DFT results

Fe5Co4Pd (space group #83) was studied in r2SCAN+rVV10 (remark: doubtful: it includes the strain energy of another functional's geometry), where its ΔE_f equals -0.16 eV atom⁻¹.

SrSn2Te3 (space group #164) was studied in r2SCAN, where its ΔE_f equals -0.81 eV atom⁻¹.

Within PET-MAD-S 1.6 (machine-learned potential), PbGeSi3 (space group Imm2) is found to have a ΔE_f of 0.23 eV atom⁻¹.

Within LDA, YMnFeSi2 (space group #119) (remark: doubtful: it includes the strain energy of another functional's geometry) is found to have a ΔE_f of -0.71 eV atom⁻¹.

LaRh2SbAs (space group P4/nmm) was studied in HSE06 (remark: doubtful: it includes the strain energy of another functional's geometry), where its ΔE_f equals -1.20 eV atom⁻¹.

Y3GeC (space group #63) was studied in HSE06 (remark: doubtful: it includes the strain energy of another functional's geometry), where its ΔE_f equals -0.67 eV atom⁻¹.

Within optB88-vdW, ordered Cd0.75Zn0.25Te (space group #121) (remark: doubtful: it includes the strain energy of another functional's geometry) is found to have a ΔE_f of -0.40 eV atom⁻¹.

ordered Zr0.625Ti0.375Se (space group #8) was studied in PBEsol, where its ΔE_f equals -1.30 eV atom⁻¹.

trigonal lithium hexafluorozirconate was studied in PBEsol, where its ΔE_f equals -3.43 eV atom⁻¹.

Within WC, Zn5NiSe8 (space group #216) (remark: doubtful: it includes the strain energy of another functional's geometry) is found to have a ΔE_f of -0.23 eV atom⁻¹.

MnNiCu2 (space group #119) was studied in OFR2 (remark: doubtful: it includes the strain energy of another functional's geometry), where its ΔE_f equals -0.02 eV atom⁻¹.

LaY5Sb3As3 (space group Cm) was studied in r2SCAN, where its ΔE_f equals -1.60 eV atom⁻¹.